r2SCAN predicts that Rh34SiS30 in Pm-3m (no spin) has a volumetric mass density of 7.48 g cm⁻³, a cohesive energy per atom of 4.82 eV/atom and a DOS at EF of 0.434 per eV per atom.
r2SCAN gives a Ga2AlAsTe3(203) slab in P1, no. 1 a surface energy of 0.4 J/m^2.
r2SCAN predicts that ZrMnIr intermetallic in Cmcm, no. 63 has a maximum magnetic moment on an individual atom of 3.25 μB, a magnetic polarization J of 0.03 T, a magnitude of the spin polarisation of the Fermi-level density of states of 1 % and a min(E_non-FM) − EFM of -70 meV per magnetic atom.
r2SCAN gives the thallium praseodymium sulfide TlPrS2 in R-3m, no. 166 a bulk elastic modulus of 45 GPa.
HSE06+D3 gives InSbO4 in Cmmm, no. 65 a computed minimum vertical gap between the valence and conduction bands of 2.78 eV, a computed band gap in the presence of spin-orbit coupling of 2.79 eV, a volumetric mass density of 6.93 g cm⁻³ and a formation energy ΔEcp relative to the most competing phases of 25 meV per atom. Experimentally, InSbO4 (tetragonal, P42/mnm) has a density of 6.89 g/cm³ (calculated from lattice parameters).
r2SCAN+rVV10 predicts that the cobalt aluminum bismuth phosphide CoAl31Bi16P16 in C2, no. 5 has a volumetric mass density of 4.86 g cm⁻³, a formation energy ΔEcp relative to the most competing phases of 119 meV per atom and a cohesive energy per atom of 3.68 eV/atom.
a search for surface states (r2SCAN) gives CdAlAsSe in R3m, no. 160 a computed in-gap extent of unoccupied surface states below the bulk CBM of 0.00 eV, a computed intrusion of filled surface bands into the bulk gap of 0.00 eV and a computed portion of the bandgap spanned by surface states of 0.00 eV.
r2SCANh predicts that the potassium copper telluride KCu3Te2 in C2/m, no. 12 has a magnetization M of 0.0 Bohr magnetons per atom.
r2SCAN gives stannite Cu2ZnSiTe4 an enthalpy of formation of -0.2 eV/atom.
r2SCAN+rVV10 gives the (11-20) surface of Bi3AsTe3 in R3m a surface energy of 0.6 J/m^2.
HSE06, as a correction to r2SCAN gives the (110) surface plane of gadolinium iron oxide Gd3FeO6 in Cmc21, no. 36 a HSE06 electron affinity of 1.57 eV and an ionization potential from the HSE06 hybrid functional of 5.92 eV.
r2SCAN predicts that a dilute Ru solute in hexagonal TiB2 has an E_sol(Ru) of 0.67 eV, an enthalpy of dissolution per Ru atom at saturation of 1.61 eV and a change in crystal volume on incorporating a single ruthenium impurity of -0.2 Å3.
r2SCAN predicts that the (012) surface plane of TiPd2Cu intermetallic in Pmmn, no. 59 has an E_vac − EF of 4.7 eV.
r2SCAN predicts that the scandium tantalum carbide ScTaC in P-3m1, no. 164 has a shear modulus of 56 GPa and a Young modulus of 148 GPa.
a fit to the RPA's screening (on r2SCAN's bands) predicts that the lutetium indium aluminum phosphide LuIn3Al8P12 in P1, no. 1 has a screening wave vector of 1.20 Å⁻¹.
r2SCAN predicts that an Ag4Cu4Al8Te15Se(012) slab in P1, no. 1 has a surface energy of 0.4 J/m^2.
r2SCAN gives the strontium gallium phosphide Sr3Ga2P4 in C2/c, no. 15 a computed minimum vertical gap between the valence and conduction bands of 1.53 eV.
HSE06 gives the aluminum vanadium oxide AlVO3 in R-3, no. 148 a static relative permittivity of 14.
r2SCAN predicts that the calcium platinum indium arsenide Ca2Pt7InAs3 in I-4m2, no. 119 has a bulk elastic modulus of 143 GPa.
HSE06 with spin-orbit coupling where it matters, at 300 K gives CuPt-ordered GaAlAs2 in R3m, no. 160 a density of states effective mass of holes calculated with the HSE06 hybrid functional of 0.59 m₀.
r2SCAN+rVV10 predicts that the (101) surface plane of barium zinc nitride Ba2ZnN2 in I4/mmm, no. 139 has a surface energy of 0.7 J/m^2.
r2SCAN predicts that a neutral Mg vacancy in LaMg3Ag2 in P6/mmm (Mg-rich) has a ΔEf of 1.1 eV.
r2SCAN gives the (010) surface plane of copper mercury telluride CuHg2Te3 in Imm2, no. 44 a DFT-r2SCAN adsorption energy of atomic hydrogen of 0.03 eV, a DFT-r2SCAN adsorption energy of atomic sulfur of 0.35 eV and a r²SCAN adsorption energy difference ΔE_H* − ΔE_S* of -0.32 eV.
r2SCAN+rVV10 (on a learned potential's structures, which DFT didn't relax again where its forces were small, with any size correction from that potential's own relaxations) gives the indium tin bromide InSn2Br5 in I4/mcm, no. 140 (ion: Br, by: vacancy, directions: 1) (remark: here with no correction for the supercell's size) a V_Br hopping barrier E_mig for the easiest percolating pathway of 0.411 eV.
r2SCAN+U predicts that Li24Mn3GeCl32 in I4/mmm, no. 139 has a bulk elastic modulus of 30 GPa.
PBEsol gives CrSn8Ge7F48 in Fmmm, no. 69 (remark: the magnetic order is undecided) a magnetization M of 0.0 Bohr magnetons per atom.
optB86b-vdW predicts that the niobium telluride NbTe3 in Cmcm, no. 63 has a computed band gap Eg of 0.0 eV.
r2SCAN+rVV10 gives the rhodium molybdenum oxide Rh2MoO6 in P42/mnm, no. 136 a magnetization M of 0.0 Bohr magnetons per atom.
r2SCAN predicts that eitelite Na2Mg(CO3)2 has a depth of the hole polaron level of 2.45 eV and an EST (hole) of 1.146 eV.
r2SCAN gives CaSe3 in P-421m a bulk elastic modulus of 41 GPa.
the study of adsorption in BEEF-vdW (on RPBE's structures) gives the (101) surface plane of RuAl4 intermetallic in P-421c, no. 114 (slab: large) a BEEF-vdW ensemble spread of the O* binding energy of 0.45 eV.
r2SCAN+rVV10 predicts that a monoclinic Rb2MoO4(201) slab has a surface energy of 0.4 J/m^2.